Relaxed structures from a DFT study of these cases:
- a 2-atom Rh cluster on α-cristobalite SiO2(101) with 4.9 NH2 per nm²
- a single Rh adatom on α-cristobalite SiO2(101) with 4.9 NH2 per nm²
- a 3-atom Rh cluster on α-cristobalite SiO2(101) with 4.9 NH2 per nm²
- a 4-atom Rh cluster on α-cristobalite SiO2(101) with 4.9 NH2 per nm²
- a 5-atom Rh cluster on α-cristobalite SiO2(101) with 4.9 NH2 per nm²
- a 6-atom Rh cluster on α-cristobalite SiO2(101) with 4.9 NH2 per nm²

They can include metastable forms and reference structures, such as a clean host or a free molecule. Learned potentials proposed many of the starting structures, and made any amorphous part.

A slab (H24N8O56Rh6Si32, net moment 8 μB), relaxed in r2SCAN+rVV10 with the first 40 atoms held:
126
Lattice="12.8567 0 0 -2.0524 12.6918 0 0 0 27.6" pbc="T T F"
H 7.08 2.814 2
H 3.353 5.987 2
H -0.375 9.16 2
H 8.755 12.333 2
H 1.73 0.184 2.474
H 10.859 3.357 2.474
H 7.132 6.53 2.474
H 3.405 9.703 2.474
O 5.86 1.102 3.332
O 2.133 4.275 3.332
O 11.262 7.448 3.332
O 7.535 10.621 3.332
Si 6.589 2.542 3.355
Si 2.862 5.715 3.355
Si -0.866 8.888 3.355
Si 8.264 12.061 3.355
Si 2.254 0.294 3.843
O 9.267 0.518 3.774
Si 11.383 3.467 3.843
O 5.539 3.691 3.774
Si 7.656 6.64 3.843
O 1.812 6.864 3.774
Si 3.929 9.813 3.843
O 10.941 10.037 3.774
O 0 2.816 3.898
O 9.129 5.989 3.898
O 5.402 9.162 3.898
O 1.675 12.335 3.898
Si 5.232 0.017 4.345
O 2.383 1.84 4.29
Si 1.505 3.19 4.345
O 11.512 5.013 4.29
Si 10.634 6.363 4.345
O 7.785 8.186 4.29
Si 6.907 9.536 4.345
O 4.058 11.359 4.29
O 7.806 2.578 4.414
O 4.078 5.75 4.414
O 0.351 8.923 4.414
O 9.48 12.096 4.414
Si 9.106 1.721 4.839
Si 5.378 4.892 4.848
Si 10.778 11.239 4.844
O 10.408 2.677 4.866
O 6.679 5.85 4.867
Si 1.649 8.065 4.853
O 2.955 9.018 4.867
O -0.773 12.192 4.866
O 5.276 0.631 5.843
O 1.564 3.817 5.831
O 10.618 6.984 5.844
O 6.923 10.171 5.826
O 8.908 1.116 6.315
O 5.19 4.301 6.337
O 10.577 10.647 6.33
O 1.448 7.493 6.351
Si 4.724 0.339 7.33
O 0.256 2.083 7.287
Si 0.982 3.527 7.305
O 5.663 8.428 7.336
Si 6.385 9.874 7.312
O 1.956 11.583 7.331
O 9.329 5.288 7.378
Si 10.104 6.705 7.352
O 3.667 1.484 7.749
O -0.073 4.684 7.681
O 11.017 0.605 7.832
Si 9.54 1.257 7.795
Si 5.8 4.413 7.831
Si 2.067 7.591 7.843
O 9.072 7.851 7.846
O -0.151 10.116 7.822
Si -1.619 10.779 7.799
O 5.323 11.007 7.751
O 7.272 3.761 7.911
O 3.553 6.957 7.87
O 9.69 2.805 8.231
O -1.48 12.332 8.241
Si 12.516 0.971 8.307
O 5.931 5.96 8.304
O 7.627 9.956 8.337
O 5.921 0.393 8.421
O 2.184 3.563 8.392
Si 8.786 4.137 8.381
O 11.354 6.732 8.372
Si 5.06 7.323 8.354
O 2.19 9.126 8.355
Si 1.332 10.504 8.366
O 8.531 0.484 8.775
Si 3.475 2.684 8.821
O 4.797 3.627 8.825
Si -0.224 5.839 8.819
Si 8.918 9.133 8.833
O 10.285 9.981 8.824
Si 5.183 12.224 8.813
O 1.113 6.76 8.851
N 12.571 1.559 9.939
N 1.401 11.166 9.937
N 8.968 4.648 10
N 5.192 7.928 9.952
H 12.342 2.547 10.06
H 0.937 12.06 10.065
H 4.604 8.721 10.178
N -0.464 5.14 10.348
H 8.433 5.447 10.311
H 0.62 1.4 10.377
N 3.142 2.017 10.359
N 4.998 11.637 10.426
N 8.593 8.752 10.493
H 11.433 4.98 10.629
H 5.426 10.736 10.633
H 8.934 3.917 10.702
H 5.109 7.248 10.696
H 7.662 8.371 10.652
H 1.146 10.56 10.705
H 3.903 1.53 10.816
H 4.061 11.668 10.811
H 2.713 2.636 11.034
H 9.284 8.206 10.996
H 0.1 5.434 11.13
Rh 11.161 0.475 11.235
Rh 8.495 10.725 11.537
Rh 6.654 12.519 11.67
Rh 9.845 11.903 13.326
Rh 10.085 0.962 13.439
Rh 7.397 11.248 13.73

A slab (H24N8O56Rh6Si32, net moment 2 μB), relaxed in r2SCAN+rVV10 with the first 40 atoms held:
126
Lattice="12.8567 0 0 -2.0524 12.6918 0 0 0 27.6" pbc="T T F"
H 7.08 2.814 2
H 3.353 5.987 2
H -0.375 9.16 2
H 8.755 12.333 2
H 1.73 0.184 2.474
H 10.859 3.357 2.474
H 7.132 6.53 2.474
H 3.405 9.703 2.474
O 5.86 1.102 3.332
O 2.133 4.275 3.332
O 11.262 7.448 3.332
O 7.535 10.621 3.332
Si 6.589 2.542 3.355
Si 2.862 5.715 3.355
Si -0.866 8.888 3.355
Si 8.264 12.061 3.355
Si 2.254 0.294 3.843
O 9.267 0.518 3.774
Si 11.383 3.467 3.843
O 5.539 3.691 3.774
Si 7.656 6.64 3.843
O 1.812 6.864 3.774
Si 3.929 9.813 3.843
O 10.941 10.037 3.774
O 0 2.816 3.898
O 9.129 5.989 3.898
O 5.402 9.162 3.898
O 1.675 12.335 3.898
Si 5.232 0.017 4.345
O 2.383 1.84 4.29
Si 1.505 3.19 4.345
O 11.512 5.013 4.29
Si 10.634 6.363 4.345
O 7.785 8.186 4.29
Si 6.907 9.536 4.345
O 4.058 11.359 4.29
O 7.806 2.578 4.414
O 4.078 5.75 4.414
O 0.351 8.923 4.414
O 9.48 12.096 4.414
Si 9.099 1.719 4.83
Si 5.382 4.892 4.847
Si 1.651 8.069 4.845
O 10.407 2.67 4.869
O 6.681 5.848 4.869
O 2.953 9.023 4.866
Si 10.779 11.236 4.851
O -0.779 12.203 4.862
O 5.279 0.699 5.803
O 10.61 6.997 5.831
O 6.928 10.209 5.813
O 1.534 3.734 5.872
O 8.845 1.111 6.301
O 5.236 4.293 6.346
O 1.49 7.47 6.338
O 10.629 10.631 6.33
Si 4.856 0.31 7.301
O 5.944 8.39 7.348
O 2.158 11.528 7.278
Si 1.097 3.429 7.394
Si 10.234 6.745 7.385
Si 6.682 9.848 7.375
O 0.362 2.003 7.538
O 9.652 5.229 7.504
O 11.051 0.541 7.602
Si 9.591 1.216 7.719
O 3.714 7.01 7.735
O -0.016 10.157 7.739
O 3.761 1.37 7.839
O 7.416 3.798 7.841
Si 5.909 4.389 7.812
Si 2.201 7.574 7.786
Si -1.553 10.678 7.8
O 0.063 4.561 7.877
O 9.159 7.737 7.993
O 5.549 10.882 7.97
O 9.812 2.748 8.182
O 11.631 6.83 8.22
O 8.036 9.953 8.193
O 6.147 0.376 8.253
Si 12.465 0.812 8.328
Si 8.922 4.092 8.347
O 5.982 5.912 8.341
Si 5.21 7.326 8.288
O 2.287 9.095 8.329
Si 1.458 10.489 8.3
O -1.48 12.229 8.316
O 2.376 3.486 8.387
O 8.658 0.518 8.835
O 5.01 3.513 8.831
Si -0.075 5.873 8.802
O 1.33 6.69 8.828
O 10.508 9.79 8.829
Si 3.662 2.622 8.862
Si 5.337 12.208 8.85
Si 9.073 8.966 9.166
N 5.156 7.983 9.906
N 1.597 11.152 9.874
N 12.115 1.188 10.009
H 4.55 8.797 9.985
H 1.4 12.14 9.993
N 8.887 4.466 10.061
H 11.787 2.136 10.179
H 10.329 6.924 10.177
H 9.835 4.643 10.4
N -0.551 5.328 10.364
N 3.503 2.068 10.469
N 10.188 7.884 10.477
H 3.988 11.357 10.547
N 4.878 11.861 10.505
H 8.546 3.666 10.596
H 4.887 7.313 10.623
H 11.099 8.327 10.588
Rh 7.161 8.535 10.599
H 1.191 10.637 10.643
H 0.008 0.976 10.661
H 0.059 4.635 10.78
H 2.588 1.897 10.855
Rh 7.765 6.16 10.885
Rh 8.513 12.455 10.856
H 6.783 0.026 11.036
H -0.743 6.033 11.065
H 4.096 2.492 11.167
Rh 9.011 10.194 11.329
Rh 6.66 10.974 11.282
Rh 9.062 7.872 12.102

A slab (H24N8O56Rh6Si32, net moment 8 μB), relaxed in r2SCAN+rVV10 with the first 40 atoms held:
126
Lattice="12.8567 0 0 -2.0524 12.6918 0 0 0 27.6" pbc="T T F"
H 7.08 2.814 2
H 3.353 5.987 2
H -0.375 9.16 2
H 8.755 12.333 2
H 1.73 0.184 2.474
H 10.859 3.357 2.474
H 7.132 6.53 2.474
H 3.405 9.703 2.474
O 5.86 1.102 3.332
O 2.133 4.275 3.332
O 11.262 7.448 3.332
O 7.535 10.621 3.332
Si 6.589 2.542 3.355
Si 2.862 5.715 3.355
Si -0.866 8.888 3.355
Si 8.264 12.061 3.355
Si 2.254 0.294 3.843
O 9.267 0.518 3.774
Si 11.383 3.467 3.843
O 5.539 3.691 3.774
Si 7.656 6.64 3.843
O 1.812 6.864 3.774
Si 3.929 9.813 3.843
O 10.941 10.037 3.774
O 0 2.816 3.898
O 9.129 5.989 3.898
O 5.402 9.162 3.898
O 1.675 12.335 3.898
Si 5.232 0.017 4.345
O 2.383 1.84 4.29
Si 1.505 3.19 4.345
O 11.512 5.013 4.29
Si 10.634 6.363 4.345
O 7.785 8.186 4.29
Si 6.907 9.536 4.345
O 4.058 11.359 4.29
O 7.806 2.578 4.414
O 4.078 5.75 4.414
O 0.351 8.923 4.414
O 9.48 12.096 4.414
Si 9.105 1.72 4.846
Si 1.649 8.065 4.843
Si 10.782 11.237 4.833
O 10.408 2.675 4.867
Si 5.378 4.892 4.854
O 6.681 5.847 4.867
O 2.953 9.02 4.866
O -0.778 12.201 4.862
O 5.285 0.653 5.83
O 10.613 7.023 5.815
O 6.958 10.157 5.84
O 1.486 3.802 5.855
O 8.916 1.128 6.337
O 1.448 7.456 6.323
O 10.61 10.572 6.281
O 5.195 4.315 6.353
Si 4.71 0.336 7.301
O 9.423 5.259 7.342
Si 10.114 6.722 7.315
O 5.7 8.406 7.312
Si 6.416 9.853 7.328
O 1.94 11.582 7.256
O 0.198 2.132 7.417
Si 0.987 3.542 7.374
O 3.641 1.471 7.716
Si 9.5 1.247 7.838
Si 5.807 4.422 7.848
O 3.598 6.922 7.794
Si 2.134 7.59 7.78
O 9.04 7.813 7.827
O -0.132 10.109 7.839
Si -1.608 10.752 7.754
O 5.351 10.991 7.753
O 10.968 0.576 7.948
O 7.296 3.794 7.902
O -0.025 4.689 7.898
O -1.475 12.339 8.048
O 2.289 9.143 8.204
Si 12.496 0.925 8.329
O 9.648 2.785 8.316
O 11.401 6.822 8.277
Si 5.073 7.331 8.349
Si 1.372 10.47 8.291
O 5.904 0.361 8.393
O 2.232 3.522 8.404
Si 8.807 4.17 8.37
O 5.928 5.955 8.357
O 7.604 9.909 8.424
O 10.237 9.994 8.727
O 8.505 0.46 8.833
Si 3.529 2.64 8.84
O 4.839 3.595 8.848
Si -0.194 6.003 8.845
O 1.194 6.818 8.837
Si 5.148 12.188 8.824
Si 8.928 9.079 8.85
N 8.989 4.801 9.948
N 5.129 8.009 9.911
N 1.512 11.016 9.929
N 12.586 1.302 10.031
H 4.728 8.933 10.026
H 8.641 5.737 10.115
H 1.274 11.992 10.097
H 0.394 2.021 10.303
H 2.442 10.848 10.311
N 3.384 1.952 10.381
N 4.832 11.523 10.369
H 11.698 1.51 10.475
N -0.594 5.717 10.506
N 8.794 8.632 10.501
H 11.378 5.23 10.643
H 2.633 1.321 10.651
H 8.738 4.211 10.729
H 4.856 7.429 10.692
H 9.499 7.938 10.825
H 5.621 11.096 10.839
H 7.87 8.439 10.87
H 4.373 12.142 11.026
H 0.117 5.328 11.114
Rh -1.619 12.151 11.073
H 3.776 2.406 11.19
Rh -0.009 10.125 11.311
Rh -1.014 7.761 11.354
Rh 10.336 9.846 11.811
Rh -1.09 11.365 13.307
Rh -0.795 8.941 13.469

A slab (H24N8O56Rh6Si32, net moment 2 μB), relaxed in PBEsol with the first 40 atoms held:
126
Lattice="12.8567 0 0 -2.0524 12.6918 0 0 0 27.6" pbc="T T F"
H 7.08 2.814 2
H 3.353 5.987 2
H -0.375 9.16 2
H 8.755 12.333 2
H 1.73 0.184 2.474
H 10.859 3.357 2.474
H 7.132 6.53 2.474
H 3.405 9.703 2.474
O 5.86 1.102 3.332
O 2.133 4.275 3.332
O 11.262 7.448 3.332
O 7.535 10.621 3.332
Si 6.589 2.542 3.355
Si 2.862 5.715 3.355
Si -0.866 8.888 3.355
Si 8.264 12.061 3.355
Si 2.254 0.294 3.843
O 9.267 0.518 3.774
Si 11.383 3.467 3.843
O 5.539 3.691 3.774
Si 7.656 6.64 3.843
O 1.812 6.864 3.774
Si 3.929 9.813 3.843
O 10.941 10.037 3.774
O 0 2.816 3.898
O 9.129 5.989 3.898
O 5.402 9.162 3.898
O 1.675 12.335 3.898
Si 5.232 0.017 4.345
O 2.383 1.84 4.29
Si 1.505 3.19 4.345
O 11.512 5.013 4.29
Si 10.634 6.363 4.345
O 7.785 8.186 4.29
Si 6.907 9.536 4.345
O 4.058 11.359 4.29
O 7.806 2.578 4.414
O 4.078 5.75 4.414
O 0.351 8.923 4.414
O 9.48 12.096 4.414
Si 9.101 1.718 4.85
O 10.414 2.672 4.886
Si 5.385 4.89 4.859
O 6.689 5.847 4.885
Si 1.653 8.068 4.859
O 2.961 9.019 4.883
Si 10.782 11.239 4.854
O -0.773 12.206 4.879
O 5.308 0.671 5.83
O 10.617 6.977 5.849
O 6.929 10.205 5.816
O 1.512 3.733 5.884
O 8.832 1.155 6.35
O 10.614 10.641 6.34
O 5.228 4.291 6.366
O 1.466 7.49 6.369
O 6.065 8.256 7.295
O 2.364 11.397 7.305
Si 5.064 0.193 7.36
Si 1.171 3.377 7.427
Si 10.287 6.69 7.413
Si 6.73 9.757 7.37
O 11.102 0.62 7.53
O 9.754 5.15 7.545
O 0.486 1.93 7.601
O 0.045 10.225 7.638
O 3.728 7.036 7.684
Si 9.608 1.2 7.762
O 7.441 3.834 7.834
Si 5.903 4.353 7.841
Si 2.199 7.551 7.817
Si -1.514 10.668 7.787
O 3.929 1.166 8.019
O 0.109 4.451 8.007
O 5.557 10.704 8.015
O 9.185 7.641 8.058
O 8.137 9.897 8.116
O 6.408 0.25 8.233
O 11.706 6.797 8.224
O 2.525 3.444 8.322
Si 5.224 7.3 8.272
Si 1.497 10.475 8.311
Si 12.477 0.796 8.369
O 9.75 2.701 8.381
Si 8.92 4.101 8.421
O 5.918 5.854 8.446
O -1.501 12.181 8.406
O 2.239 9.036 8.475
O 10.62 9.693 8.808
O 8.82 0.345 8.905
Si 3.722 2.508 8.897
O 5.084 3.401 8.86
Si -0.038 5.817 8.858
O 1.394 6.599 8.864
Si 5.481 11.981 9.035
Si 9.137 8.951 9.149
N 5.139 8.022 9.868
H 4.604 8.9 9.896
N 1.517 11.189 9.885
H 1.059 12.106 9.925
N 12.028 1.154 10.039
N 8.848 4.58 10.132
H 11.688 2.114 10.177
H 10.314 6.938 10.265
H 9.818 4.76 10.449
N -0.581 5.354 10.432
N 3.295 2.005 10.481
N 10.176 7.926 10.511
H 3.678 11.434 10.545
H 4.785 7.392 10.597
H 11.085 8.39 10.627
Rh 7.095 8.488 10.557
H 1.126 10.607 10.627
N 4.631 11.839 10.608
Rh 8.312 12.482 10.58
H -0.082 0.971 10.717
H 8.524 3.773 10.69
H 3.947 1.363 10.933
H -0.055 4.602 10.88
Rh 7.763 6.216 11.003
H 6.616 0.019 11.144
H 3.039 2.732 11.148
H -0.715 6.1 11.117
Rh 6.404 10.857 11.077
Rh 8.803 10.306 11.158
Rh 8.999 8.063 12.06

A slab (H24N8O56Rh6Si32, net moment 2 μB), relaxed in rev-vdW-DF2 with the first 40 atoms held:
126
Lattice="12.8567 0 0 -2.0524 12.6918 0 0 0 27.6" pbc="T T F"
H 7.08 2.814 2
H 3.353 5.987 2
H -0.375 9.16 2
H 8.755 12.333 2
H 1.73 0.184 2.474
H 10.859 3.357 2.474
H 7.132 6.53 2.474
H 3.405 9.703 2.474
O 5.86 1.102 3.332
O 2.133 4.275 3.332
O 11.262 7.448 3.332
O 7.535 10.621 3.332
Si 6.589 2.542 3.355
Si 2.862 5.715 3.355
Si -0.866 8.888 3.355
Si 8.264 12.061 3.355
Si 2.254 0.294 3.843
O 9.267 0.518 3.774
Si 11.383 3.467 3.843
O 5.539 3.691 3.774
Si 7.656 6.64 3.843
O 1.812 6.864 3.774
Si 3.929 9.813 3.843
O 10.941 10.037 3.774
O 0 2.816 3.898
O 9.129 5.989 3.898
O 5.402 9.162 3.898
O 1.675 12.335 3.898
Si 5.232 0.017 4.345
O 2.383 1.84 4.29
Si 1.505 3.19 4.345
O 11.512 5.013 4.29
Si 10.634 6.363 4.345
O 7.785 8.186 4.29
Si 6.907 9.536 4.345
O 4.058 11.359 4.29
O 7.806 2.578 4.414
O 4.078 5.75 4.414
O 0.351 8.923 4.414
O 9.48 12.096 4.414
Si 9.099 1.715 4.852
O 10.416 2.67 4.897
Si 5.383 4.886 4.865
O 6.689 5.848 4.896
Si 1.651 8.066 4.864
O 2.962 9.022 4.893
Si 10.781 11.233 4.868
O -0.771 12.205 4.888
O 5.291 0.707 5.812
O 10.598 6.999 5.845
O 6.938 10.217 5.822
O 1.539 3.739 5.884
O 8.818 1.125 6.341
O 5.222 4.26 6.364
O 1.464 7.467 6.365
O 10.622 10.62 6.354
Si 4.874 0.332 7.327
O 2.198 11.528 7.321
Si 1.078 3.439 7.41
Si 10.209 6.76 7.408
O 5.928 8.396 7.362
Si 6.672 9.861 7.393
O 9.631 5.232 7.549
O 11.045 0.531 7.6
O 0.345 2.006 7.568
O 3.702 6.969 7.738
Si 9.585 1.217 7.762
O 3.751 1.389 7.848
Si 5.898 4.372 7.84
Si 2.191 7.564 7.817
O 0.006 10.155 7.753
Si -1.539 10.678 7.825
O 7.406 3.757 7.887
O 0.023 4.577 7.867
O 9.119 7.757 8.013
O 5.511 10.9 7.955
O 8.02 9.988 8.239
O 6.167 0.432 8.295
O 9.814 2.747 8.274
O 6.006 5.909 8.339
O 11.612 6.861 8.255
Si 5.201 7.313 8.299
Si 1.48 10.492 8.347
Si 12.45 0.808 8.369
O 2.345 3.511 8.436
Si 8.904 4.097 8.414
O 2.313 9.087 8.381
O -1.465 12.234 8.355
Si -0.102 5.875 8.831
O 8.686 0.491 8.913
Si 3.633 2.626 8.903
O 4.991 3.523 8.891
O 1.318 6.688 8.88
O 10.528 9.787 8.871
Si 5.328 12.198 8.9
Si 9.068 8.991 9.21
N 5.131 7.932 9.942
N 1.603 11.151 9.935
H 4.559 8.781 10.035
N 12.056 1.159 10.056
N 8.86 4.487 10.149
H 1.366 12.14 10.061
H 11.724 2.111 10.245
H 10.284 6.887 10.201
N -0.59 5.298 10.39
N 3.434 2.043 10.507
H 9.827 4.656 10.471
N 10.175 7.862 10.491
N 4.819 11.827 10.546
H 4.806 7.246 10.633
H 11.105 8.291 10.578
H 3.888 11.376 10.559
H -0.074 0.915 10.735
H 8.539 3.657 10.675
Rh 7.118 8.416 10.67
H 1.195 10.611 10.699
H 0.011 4.571 10.782
Rh 8.397 12.394 10.781
H 2.499 2.015 10.907
H -0.749 5.997 11.118
Rh 7.759 6.105 11.093
H 4.728 12.676 11.12
H 4.096 2.371 11.208
Rh 6.518 10.76 11.267
Rh 8.933 10.2 11.356
Rh 9.102 7.896 12.147

A slab (H24N8O56Rh6Si32, net moment 8 μB), relaxed in PBEsol with the first 40 atoms held:
126
Lattice="12.8567 0 0 -2.0524 12.6918 0 0 0 27.6" pbc="T T F"
H 7.08 2.814 2
H 3.353 5.987 2
H -0.375 9.16 2
H 8.755 12.333 2
H 1.73 0.184 2.474
H 10.859 3.357 2.474
H 7.132 6.53 2.474
H 3.405 9.703 2.474
O 5.86 1.102 3.332
O 2.133 4.275 3.332
O 11.262 7.448 3.332
O 7.535 10.621 3.332
Si 6.589 2.542 3.355
Si 2.862 5.715 3.355
Si -0.866 8.888 3.355
Si 8.264 12.061 3.355
Si 2.254 0.294 3.843
O 9.267 0.518 3.774
Si 11.383 3.467 3.843
O 5.539 3.691 3.774
Si 7.656 6.64 3.843
O 1.812 6.864 3.774
Si 3.929 9.813 3.843
O 10.941 10.037 3.774
O 0 2.816 3.898
O 9.129 5.989 3.898
O 5.402 9.162 3.898
O 1.675 12.335 3.898
Si 5.232 0.017 4.345
O 2.383 1.84 4.29
Si 1.505 3.19 4.345
O 11.512 5.013 4.29
Si 10.634 6.363 4.345
O 7.785 8.186 4.29
Si 6.907 9.536 4.345
O 4.058 11.359 4.29
O 7.806 2.578 4.414
O 4.078 5.75 4.414
O 0.351 8.923 4.414
O 9.48 12.096 4.414
Si 10.786 11.237 4.841
Si 9.109 1.719 4.86
O 10.415 2.677 4.883
Si 5.382 4.891 4.869
O 6.688 5.849 4.882
Si 1.651 8.064 4.856
O 2.959 9.02 4.882
O -0.773 12.204 4.878
O 5.281 0.642 5.843
O 10.598 7.028 5.82
O 1.474 3.792 5.87
O 6.964 10.15 5.854
O 1.447 7.461 6.348
O 10.613 10.564 6.291
O 8.929 1.134 6.364
O 5.211 4.326 6.383
Si 4.709 0.351 7.33
Si 10.118 6.746 7.336
O 5.692 8.412 7.347
O 1.93 11.597 7.325
Si 0.987 3.565 7.406
O 9.437 5.274 7.399
Si 6.419 9.858 7.352
O 0.177 2.163 7.497
O 3.644 1.504 7.724
O 3.6 6.914 7.824
Si 2.139 7.601 7.811
Si -1.597 10.769 7.765
O 5.352 11.009 7.762
Si 9.508 1.255 7.877
Si 5.815 4.441 7.892
O -0.021 4.728 7.925
O 9.039 7.836 7.86
O -0.13 10.093 7.862
O 10.973 0.566 8.009
O 7.308 3.809 7.97
O -1.439 12.364 8.032
O 2.312 9.157 8.244
O 11.423 6.886 8.278
O 5.912 0.396 8.421
Si 12.508 0.922 8.387
O 9.668 2.794 8.368
O 2.241 3.559 8.433
Si 8.826 4.185 8.436
O 5.941 5.974 8.418
Si 5.067 7.345 8.401
Si 1.365 10.469 8.352
O 7.592 9.923 8.474
O 10.229 10.049 8.754
O 8.509 0.472 8.883
Si 3.531 2.656 8.874
O 4.847 3.615 8.901
Si -0.197 6.043 8.879
O 1.207 6.841 8.897
Si 8.936 9.105 8.891
Si 5.146 12.197 8.851
N 9.044 4.801 10.025
N 5.111 8.028 9.966
N 1.485 10.987 10.012
N 12.624 1.239 10.111
H 4.688 8.954 10.076
H 8.684 5.743 10.2
H 1.196 11.963 10.188
H 0.41 1.993 10.381
N 3.37 1.956 10.412
H 2.44 10.86 10.379
N 4.806 11.514 10.392
N -0.669 5.751 10.532
H 11.725 1.4 10.575
H 11.266 5.285 10.601
N 8.868 8.67 10.558
H 2.621 1.297 10.673
H 4.835 7.435 10.749
H 8.779 4.196 10.802
H 9.621 7.97 10.848
H 5.593 11.054 10.853
H 7.957 8.459 10.973
Rh -1.524 12.146 11.089
H 4.38 12.155 11.064
H 3.769 2.404 11.233
H 0.002 5.303 11.16
Rh -1.036 7.739 11.373
Rh 0.023 10.088 11.356
Rh 10.367 9.857 11.799
Rh -1.076 11.338 13.321
Rh -0.82 8.905 13.478

A slab (H24N8O56Rh6Si32, net moment 8 μB), relaxed in rev-vdW-DF2 with the first 40 atoms held:
126
Lattice="12.8567 0 0 -2.0524 12.6918 0 0 0 27.6" pbc="T T F"
H 7.08 2.814 2
H 3.353 5.987 2
H -0.375 9.16 2
H 8.755 12.333 2
H 1.73 0.184 2.474
H 10.859 3.357 2.474
H 7.132 6.53 2.474
H 3.405 9.703 2.474
O 5.86 1.102 3.332
O 2.133 4.275 3.332
O 11.262 7.448 3.332
O 7.535 10.621 3.332
Si 6.589 2.542 3.355
Si 2.862 5.715 3.355
Si -0.866 8.888 3.355
Si 8.264 12.061 3.355
Si 2.254 0.294 3.843
O 9.267 0.518 3.774
Si 11.383 3.467 3.843
O 5.539 3.691 3.774
Si 7.656 6.64 3.843
O 1.812 6.864 3.774
Si 3.929 9.813 3.843
O 10.941 10.037 3.774
O 0 2.816 3.898
O 9.129 5.989 3.898
O 5.402 9.162 3.898
O 1.675 12.335 3.898
Si 5.232 0.017 4.345
O 2.383 1.84 4.29
Si 1.505 3.19 4.345
O 11.512 5.013 4.29
Si 10.634 6.363 4.345
O 7.785 8.186 4.29
Si 6.907 9.536 4.345
O 4.058 11.359 4.29
O 7.806 2.578 4.414
O 4.078 5.75 4.414
O 0.351 8.923 4.414
O 9.48 12.096 4.414
Si 9.106 1.716 4.865
O 10.416 2.675 4.894
Si 5.379 4.888 4.872
O 6.689 5.848 4.893
Si 1.65 8.062 4.862
O 2.961 9.021 4.892
Si 10.783 11.233 4.85
O -0.77 12.201 4.888
O 5.282 0.655 5.843
O 10.611 7.029 5.826
O 1.486 3.807 5.868
O 6.959 10.162 5.852
O 1.444 7.444 6.35
O 10.597 10.557 6.302
O 8.906 1.113 6.361
O 5.189 4.3 6.378
Si 4.701 0.342 7.325
Si 10.106 6.729 7.335
O 5.699 8.399 7.338
Si 6.409 9.859 7.349
O 1.936 11.575 7.293
O 0.194 2.123 7.44
Si 0.978 3.548 7.394
O 9.427 5.249 7.37
O 3.617 1.479 7.734
O 3.609 6.882 7.825
Si 2.144 7.573 7.815
O 9.011 7.815 7.847
Si -1.599 10.734 7.778
O 5.325 10.996 7.77
Si 9.511 1.224 7.866
O 7.307 3.75 7.928
Si 5.818 4.404 7.88
O -0.057 4.694 7.911
O -0.125 10.059 7.856
O 10.979 0.525 7.962
O -1.432 12.327 8.075
O 2.322 9.132 8.249
O 11.393 6.856 8.311
Si 1.374 10.451 8.334
O 5.897 0.388 8.43
Si 12.508 0.903 8.361
O 9.689 2.769 8.351
O 2.219 3.546 8.446
Si 8.821 4.15 8.408
O 5.969 5.945 8.392
Si 5.086 7.315 8.39
O 7.593 9.933 8.464
O 10.243 9.992 8.775
O 8.513 0.452 8.885
Si 3.515 2.642 8.882
O 4.842 3.592 8.898
Si -0.209 6.007 8.882
O 1.198 6.809 8.889
Si 8.918 9.082 8.89
Si 5.136 12.19 8.864
N 8.998 4.772 10.002
N 5.141 7.989 9.965
N 1.485 10.996 9.989
N 12.577 1.28 10.076
H 4.713 8.91 10.089
H 1.244 11.984 10.142
H 8.629 5.708 10.176
H 0.368 2.029 10.346
N 3.368 1.939 10.427
H 2.429 10.839 10.371
N 4.806 11.515 10.415
H 11.668 1.478 10.505
N -0.625 5.709 10.55
N 8.789 8.629 10.552
H 2.6 1.312 10.695
H 11.335 5.215 10.665
H 4.873 7.388 10.745
H 8.739 4.163 10.778
H 9.484 7.908 10.867
H 7.85 8.44 10.913
H 5.603 11.086 10.89
H 4.348 12.149 11.073
H 3.759 2.4 11.243
H 0.088 5.292 11.153
Rh -1.627 12.165 11.167
Rh -1.016 7.735 11.445
Rh -0.014 10.115 11.4
Rh 10.318 9.837 11.89
Rh -1.116 11.361 13.409
Rh -0.807 8.915 13.567
